First-principles data

crystal  symmetry  theory  volume [Å³/atom]
ScNiPdIn intermetallic  F-43m  MACE-MPA-0 (machine-learned potential)  17
TaW$_4$ intermetallic  R-3m  r2SCAN meta-GGA  16